## C14 Ni₃SiTa₂
r2SCAN, from the optical spectrum results
ωp,intra: 3.42 eV

## AgAlCd₂Se₄ (I-42m)
PBEsol, with HSE06's band energies results
hole weighted mobility μw (mobility × DOS mass^(3/2)): 61 cm² V⁻¹ s⁻¹
basal-plane hole mobility (tetragonal, trigonal or hexagonal crystal): 27 cm² V⁻¹ s⁻¹

## CoMgO₂ (P2₁/m)
r2SCAN+U results
magnetization M: 0.00 Bohr magnetons per atom

## Ge₂Se₃ (P-3m1)
rev-vdW-DF2 results
mass density: 5.70 g/cm³
energy above the lowest-energy combination of other phases: 18 meV atom⁻¹
Fermi-level density of states: 0.43 per eV per atom

## Cd₄STe₃ (P3m1)
HSE06 with spin-orbit coupling where it matters, averaged at 300 K, over all directions results
HSE06 mean hole effective mass mh*: 0.35 m_e

## LN-type zinc metastannate
r2SCAN with independent particles and HSE06's gap, where absorption reaches 1 per μm results
remark: 0.58 eV above the gap
E(α = 1 μm⁻¹): 3.72 eV

## BaGa₂Ir₂ (P4/nmm), spin-orbit: if heavy
Eliashberg theory (on r2SCAN's linear response, with PBEsol's spin-orbit correction) results
superconducting critical temperature Tc (isotropic Migdal–Eliashberg, r2SCAN, with any spin–orbit coupling correction): 0.0 K
anisotropic Eliashberg Tc with the r2SCAN functional (incl. SOC correction, if any): 0.0 K
λe-ph: 0.354
electron-phonon-coupling-weighted log-average phonon energy: 10.0 meV
r2SCAN electronic specific heat coefficient γ, including any spin-orbit correction: 6.24 mJ/(mol K²)
λep⟨(ħω)²⟩ in r²SCAN, including any correction for spin–orbit coupling: 61 meV²

## NaBa2O (Cmme)
r2SCAN+rVV10, from the optical spectrum results
ωp,intra: 2.41 eV

## NPTi₃ (Cmcm)
linear response in r2SCAN results
λe-ph: 0.28

## GeS₃Y₄ (R-3m)
DFT-r2SCAN results
lowest principal resistivity ρ_min at 300 K (phonon scattering only): 37.56 μΩ-cm

## CdSe (P3221)
DFT-r2SCAN results
shear elastic modulus: 20 GPa
Young's modulus E: 49 GPa
measured: CdSe (P63mc): shear modulus = 15 GPa (polycrystal, 298 K), Young's modulus = 50 GPa

## CaInN (P4/nmm)
r2SCAN+rVV10 results
heat of formation: -0.73 eV atom⁻¹

## CdCu₃O₄ (Pm-3n)
r2SCAN+U results
mass density: 7.13 g/cm³
energy above the lowest-energy combination of other phases: 58 meV atom⁻¹

## (121)-oriented BeCdP₄Sn₂ surface (I-4)
DFT-r2SCAN results
E_surf: 0.78 J/m2

## Ni₄O₉Ta₂ (P-3c1)
DFT-r2SCAN results
maximum local magnetic moment: 1.63 μB
volume magnetization μ0M: 0.00 T
magnetic energy difference ΔE = E_other − EFM (lowest-energy other order): -13 meV per magnetic atom

## Ag₃Ge₅P₆ (I-43m)
DFT-r2SCAN results
heat of formation: -0.05 eV atom⁻¹